Simulation summary

## YCoNi (space group Imma), (013) surface
DFT (r2SCAN) results
γ_surf: 1.57 J m⁻²

## tetragonal ordered Mg0.5Hg0.25Zn0.25Se (space group I-42m, tetragonal)
a search for surface states (r²SCAN) results
remark: may differ on a face or cut of like energy
computed intrusion of empty surface bands into the bulk gap: 0.00 eV
computed in-gap extent of occupied surface states above the bulk VBM: 0.03 eV
computed energy range of the band gap covered by surface states: 0.03 eV

## tetragonal Ho2SnTe (space group I4_1/amd, tetragonal), (001) slab
the study of adsorption in HSE06+D4 (starting from r²SCAN's structures) results
adsorption energy of hydrogen from HSE06 with the D4 dispersion correction: 0.15 eV

## orthorhombic HfNb2Mo (space group Immm, orthorhombic), (015) slab
DFT (r2SCAN) results
γ_surf: 2.40 J m⁻²

## trigonal GeSb4S7 (space group P-3m1, trigonal)
r²SCAN+D4 results
magnetization M: 0.00 μB/atom

## hexagonal Pt3In2 (space group P6_3/mmc, hexagonal), (10-10) slab, slab: large
RPBE results
adsorption energy of CH3 calculated with the RPBE functional: 0.60 eV

## Ac5C2Br9 (space group P-1)
DFT (r2SCAN) results
remark: with most of the surface rearranged
elongation of the equilibrium crystal shape: 1.15
equilibrium morphology flatness: 1.17
percentage of total facet area from the dominant form in the equilibrium morphology: 25 %
area-weighted mean surface energy from the Wulff construction: 0.297 J m⁻²
energy of formation for a particle 5 nanometres in size: -1.842 eV atom⁻¹

## triclinic Ca2Bi10O17 (space group P1, triclinic), aluminum interstitial (Al_i)
r²SCAN+rVV10, against HSE06's band edges results
ionisation energy of the defect's deepest level with respect to the closer band edge: 1.03 eV

## orthorhombic Mn5Co6Ga (space group Immm, orthorhombic)
DFT (r2SCAN) results
heat of formation: -0.15 eV atom⁻¹

## monoclinic Zr5TiN6 (space group C2/m, monoclinic), (10-1) slab
DFT (r2SCAN) results
work function: 2.21 eV

## tetragonal Ag2HgO2 (space group P4_32_12, tetragonal)
hybrid DFT (HSE06) results
computed VBM–CBM gap: 1.39 eV

## orthorhombic Cu3TaSe2S2 (space group Cmm2, orthorhombic)
HSEsol results
computed VBM–CBM gap: 2.60 eV

## defect chalcopyrite MnGa2Se4, neutral gallium monovacancy (V_Ga), Ga-rich regime
DFT (r2SCAN) results
formation enthalpy: 3.49 eV

## tetragonal YTi2Pd9 (space group P4/mmm, tetragonal)
DFT (r2SCAN) results
ρ_calc: 10.18 g cm⁻³
formation energy with respect to competing phases: -2 meV per atom
cohesive energy of the solid: 4.94 eV atom⁻¹
D(E_F): 0.14 per eV per atom

## trigonal CaLaNi2Si2 (space group P-3m1, trigonal)
DFT (r2SCAN) results
ρ_calc: 4.91 g cm⁻³
formation energy with respect to competing phases: 75 meV per atom
cohesive energy of the solid: 4.72 eV atom⁻¹
D(E_F): 1.03 per eV per atom

## orthorhombic SrGa2Te4 (space group Cccm, orthorhombic)
DFT (r2SCAN) results
elastic shear modulus: 16 GPa
Young's modulus of elasticity: 40 GPa